With r2SCAN meta-GGA, we obtain for Y10Mg3Ru (P63/mmc) a density of states at the Fermi energy of 0.91 per eV per atom.